[r2SCAN] Sc6Pd2S (space group P2_1/c): volume = 21 Å³/atom